* native copper oxide modeled as Cu2O(100) with 5.6 bridging OH nm⁻², reaction C2H5O* + H2 → EtOH + H* at a full inhibitor layer of ethanol (bound by EtOH + OH* → C2H5O* + H2O; 5.6 per nm²), 1.43 nm² cell, gas at 10 Pa: transition-state theory on r²SCAN+rVV10 (remark: this method missed its lab check on layers' densities and losses) log10 of the net rate per site in s⁻¹, ignoring competing reactions (150 °C) -10.5, log10 of the net rate per site in s⁻¹, ignoring competing reactions (250 °C) -8.0, log10 of the net rate per site in s⁻¹, ignoring competing reactions (350 °C) -6.3, log10 of the net rate per site in s⁻¹, ignoring competing reactions (450 °C) -5.0
* HfO2, recoiling O atom, monoclinic baddeleyite structure, axes a < b < c, β = 99°, bonded to 4 Hf, 192-atom cell at 0 K, kicked about 3° off the line of one of its bonds, towards that neighbour, 3° from pointing at a bonded neighbour, 53° from the c axis, on a line that passes 0.1 Å from the Hf atom 2.1 Å ahead, one trajectory after a recoil of 35.7 eV: r²SCAN molecular dynamics (remark: the pseudopotentials are a few % off in the closest collision) kinetic energy of the struck atom (at 312.71 fs) 0.04 eV, kinetic energy of the struck atom (at 470.2 fs) 0.01 eV
* a 4-atom Cu cluster on β-Si3N4(0001) with 6.0 Si-H and 6.0 NH per nm², lowest form found, unreacted with the surface: rev-vdW-DF2 (remark: the same calculation in r2SCAN+rVV10 missed its lab check; rests on an intact structure that is metastable against reacting with the surface; the flat form isn't level) binding energy per atom against isolated adatoms (positive if bound) 1.30 eV, energy to detach one atom as an isolated adatom 1.87 eV, energy per atom relative to the bulk metal 1.70 eV, binding energy per atom against free atoms (positive if bound) 1.90 eV, energy to split into adsorbed clusters of 2 and 2 atoms 0.63 eV
* a-Al2O3 with an OH site density of 7.2 sites/nm², reaction O-H* + Mo(MeCp)(CO)2(NO) → O-Mo(CO)2(NO)* + MeCpH (Mo(MeCp)(CO)2(NO) = dicarbonyl(methylcyclopentadienyl)(nitrosyl)molybdenum), 1.11 nm² cell, gas at 10 Pa: transition-state theory on r²SCAN+rVV10 (remark: this method missed its lab check on sticking probabilities; a higher saddle may lie on the way; crowded by its periodic images; one patch of a glass that a learned potential made; the slab has a lower form; with estimated vibrations) log10 of the net rate per site in s⁻¹, ignoring competing reactions (150 °C) -6.5, log10 of the net rate per site in s⁻¹, ignoring competing reactions (250 °C) -4.8, log10 of the net rate per site in s⁻¹, ignoring competing reactions (350 °C) -3.8, log10 of the net rate per site in s⁻¹, ignoring competing reactions (450 °C) -3.4
* 180° domain boundary on (11-20) in wurtzite AlN, the armchair inversion boundary, at -2% biaxial strain across the polar axis: r²SCAN+rVV10 (remark: this method missed its lab check) expansion across the wall 3 pm
* fluorinated anatase TiO2(101), with 10.3 F per nm², reaction TiCl* + F* + SiCl4(g) → TiCl2* + SiFCl3(g) at a top Ti atom (originally bonded to 4 O and 2 F), 1.16 nm² cell: rev-vdW-DF2//r²SCAN+rVV10 (remark: not checked against measurements; a state may be metastable) reaction energy of the ligand's uptake -0.14 eV
* isolated N⁰–Na⁰ atom pair, lowest electronic state found, spin-unrestricted: scalar-relativistic r²SCAN net number of unpaired spins (1.3 Å apart) 0.00, net number of unpaired spins (1.4 Å apart) 2, net number of unpaired spins (1.5 Å apart) 2, net number of unpaired spins (1.6 Å apart) 2, net number of unpaired spins (1.8 Å apart) 2, net number of unpaired spins (2 Å apart) 2
* CH3N(CH3)CH2CHN(C)CH3 on the mixed aluminum/cobalt-terminated CoAl (110) surface: rev-vdW-DF2 (remark: this method missed its lab check) formation energy (against CH4(g), NH3(g) and H2(g)) 5.34 eV
* 4H-SiC with SiO2 films on its polar faces (model 4), C dangling bond (backed by three C, a C on a Si site of the top layer) with N in place of the C (charge +1; spin moment 1 μB; 1.1 Å into the 4H-SiC from the interface at the Si face (0001) of 4H-SiC; nearest its centre are N at 0.0 Å, C at 1.5 Å and C at 1.5 Å) in a stack: PBEsol on HSE06 geometries (remark: atoms' shifts narrowly missed their lab check; one small model of the interface) initial-state C 1s binding-energy shift caused by the defect (mean over 3 atoms 1.5 Å from the defect's centre) 1.64 eV, initial-state Si 2p binding-energy shift caused by the defect (mean over 3 atoms 2.8 Å from the defect's centre) 0.64 eV, initial-state C 1s binding-energy shift caused by the defect (one atom 2.8 Å from the defect's centre) 0.58 eV, initial-state Si 2p binding-energy shift caused by the defect (mean over 4 atoms 3.0 Å from the defect's centre) 0.62 eV, initial-state Si 2p binding-energy shift caused by the defect (mean over 2 atoms 3.1 Å from the defect's centre) 0.60 eV, initial-state O 1s binding-energy shift caused by the defect (mean over 3 atoms 3.6 Å from the defect's centre) 0.44 eV
* the gas-phase dissociation EtNH2 → CH2NH2 + CH3, parent molecule: ethylamine: PBE0-D3(BJ)//ωB97X-D3(BJ) (remark: not checked against measurements) bond dissociation energy at 0 K 3.37 eV
* ferroelectric NbLiO3, molybdenum substituting for lithium (Mo_Li): DD-RSH-CAM distance from the Mo atom to its nearest neighbour, O (charge +5) 1.78 Å, displacement of the Mo atom from the lattice site (charge +5) 0.09 Å, distance from the Mo atom to its nearest neighbour, O (charge +4) 1.78 Å, displacement of the Mo atom from the lattice site (charge +4) 0.13 Å, distance from the Mo atom to its nearest neighbour, O (charge +3) 1.93 Å, displacement of the Mo atom from the lattice site (charge +3) 0.15 Å
* five-coordinate site of α-AlF3(01-12), ligand transfer F* + BBr3 → Br* + BFBr2, which hands Br to a top Al atom (originally bonded to 5 F), 1.92 nm² cell: transition-state theory on rev-vdW-DF2//r²SCAN+rVV10 (remark: r2SCAN+rVV10 missed its lab check on barriers; a lower path may exist; the products lie above the transition state) log10 of the rate of crossing the barrier in s⁻¹ (from the gas at 1 Torr, per free site, 150 °C) 3.2, log10 of the rate of crossing the barrier in s⁻¹ (from the gas at 1 Torr, per free site, 250 °C) 2.7, log10 of the rate of crossing the barrier in s⁻¹ (from the gas at 1 Torr, per free site, 350 °C) 2.4, log10 of the rate constant of crossing the barrier in s⁻¹ (from the adsorbed state, 150 °C) 7.0, log10 of the rate constant of crossing the barrier in s⁻¹ (from the adsorbed state, 250 °C) 8.2, log10 of the rate constant of crossing the barrier in s⁻¹ (from the adsorbed state, 350 °C) 9.0
* reaction C2F2(g) + e⁻ → C2F⁻(g) + F(g), parent molecule: difluoroacetylene: CCSD(T)//ωB97X-D3(BJ) (remark: not checked against measurements) thermochemical threshold energy at 0 K 2.10 eV
* the gas-phase dissociative ionization e⁻ + HfFCl3 → HfFCl2⁺ + Cl + 2 e⁻: ωB97M-V//ωB97X-D3(BJ) (remark: not checked against measurements) thermochemical threshold energy at 0 K 13.11 eV
* amorphous InGaZnO4 generated with a cooling rate of 270 K/ps, O atom (bonded to 3 In and 1 Zn; 3.39 Å from the defect) at interstitial H (charge -1; as a hydroxyl; nearest metals Ga at 2.5 Å, Zn at 2.6 Å, Zn at 2.7 Å, In at 2.7 Å and Zn at 2.8 Å): HSE06 on r²SCAN geometries (remark: such values missed their lab check; a learned potential made the glass; it may ionize in a larger cell; metals trap two of the electrons, and in HSE06 such forms are almost never as stable as charge +1; includes a lasting rearrangement of the glass) quadrupole coupling C_Q of ¹⁷O 2.80 MHz
* isolated Li⁰–Co⁰ atom pair, lowest electronic state found, relative to the separate atoms: scalar-relativistic LDA (remark: not checked against measurements) interaction energy (0.7 Å apart) 56.54 eV, interaction energy (0.8 Å apart) 31.73 eV, interaction energy (0.9 Å apart) 17.73 eV, interaction energy (1 Å apart) 10.02 eV, interaction energy (1.1 Å apart) 5.876 eV, interaction energy (1.2 Å apart) 3.226 eV
* the gas-phase dissociative ionization e⁻ + SbCl2(NCO) → SbCl(NCO)⁺ + Cl + 2 e⁻: B2GP-PLYP-D3(BJ)//ωB97X-D3(BJ) (remark: not checked against measurements) thermochemical threshold energy at 0 K 11.45 eV
* reaction Al(CH3CH(CH3)O)(N(CH3)2)2* → Al(CH3CH(CH3)O)(N(CH3)2)* + N(CH3)2* on Al-terminated Al3Ti(110): harmonic transition-state theory on optB88-vdW//rev-vdW-DF2 (remark: the same calculation in rev-vdW-DF2 missed its lab check on barriers) log10 of the forward rate constant in s⁻¹ (200 °C) 7.2, log10 of the forward rate constant in s⁻¹ (300 °C) 8.3, log10 of the forward rate constant in s⁻¹ (400 °C) 9.2, log10 of the backward rate constant in s⁻¹ (300 °C, per site at unit coverages) 6.8, log10 of the reaction probability per collision from the gas (300 °C) 0.0
* isolated Fe⁰–Se⁰ atom pair, lowest electronic state found, positive if the Se end is positive: scalar-relativistic r²SCAN dipole moment (0.25 Å apart) -0.10 D, dipole moment (0.3 Å apart) 1.07 D, dipole moment (0.35 Å apart) 0.70 D, dipole moment (0.4 Å apart) 0.78 D, dipole moment (0.45 Å apart) 3.08 D, dipole moment (0.5 Å apart) 4.34 D
* GaEt3 adsorbed on hydroxylated wurtzite ZnO(0001), with 5.6 bridging OH per nm², coverage 0.92 per nm², reacted: split into GaC4H10 (on O) and C2H5 (on Zn), 1 Ga-C bond opened: ωB97M-V//r²SCAN+rVV10 (remark: not checked against measurements; the slab has an unscreened polarization field; other products may be lower) reactive adsorption energy from the gas (negative if exothermic) -2.26 eV
* BPSG oxide with atomic ratios B/Si = 3/14 and P/Si = 2/14 (simulation cell Si28B6P4O75), reaction B-O + H2O → B-OH + H-O of one molecule with one B-O bond, at one 1.37 Å bond picked as typical, with the attacked B bonded to 3 O, and the leaving O to 1 B and 1 Si at an angle of 138° to the bond: r²SCAN+rVV10 (remark: this method missed its lab check on reaction energies; the glass is a bond-switching model) free energy of reaction (each gas at 1 bar, 25 °C) 0.27 eV, free energy of reaction (each gas at 1 bar, 400 °C) 0.86 eV, free energy of reaction (each gas at 1 bar, 900 °C) 1.60 eV
* hydroxylated hexagonal La2O3(0001), with 10.0 OH per nm², reaction O-H* + AlCl3 → O-AlCl2* + HCl (first ligand exchange), 1.20 nm² cell: transition-state theory on rev-vdW-DF2//r²SCAN+rVV10 (remark: r2SCAN+rVV10 missed its lab check on barriers; the products lie above the transition state; the saddle may be that of another motion) log10 of the rate constant of crossing the barrier in s⁻¹ (from an intermediate, 100 °C) -2.2, log10 of the rate constant of crossing the barrier in s⁻¹ (from an intermediate, 200 °C) 1.2, log10 of the rate constant of crossing the barrier in s⁻¹ (from an intermediate, 300 °C) 3.4, log10 of the rate constant of crossing the barrier in s⁻¹ (from an intermediate, 400 °C) 5.0
* Cu at the Mo(110)/TiN(111) coincidence interface with N-terminated TiN, substituting on the most compressed Mo site, one solute atom per 0.98 nm², matched at 14:13 surface cells, rotated by 0.8°, TiN strained by 0.2% and -2.7%: r²SCAN (remark: not checked against measurements; an idealized interface, with no sites tried inside the TiN) segregation energy from a substitutional site in bulk Mo (negative if bound) 0.39 eV
* Mo (space group #229), substitutional Ar on the Mo site at the 1/2⟨111⟩ screw dislocation, Burgers vector 1/2⟨111⟩, line along ⟨111⟩, one defect per 8.1 Å of line: PBEsol (remark: the same calculation in r2SCAN missed its lab check in other metals) binding energy to the dislocation (positive if they attract) 1.23 eV